First-principles data

Formula  Symmetry  Case  Method  Photon energy of the first bright exciton (counted from HSE06's gap) [eV]
Na2SiTeO6  P-1, #2  gap: HSE06  the Bethe-Salpeter equation (on r²SCAN's bands, from HSE06's gap)  3.90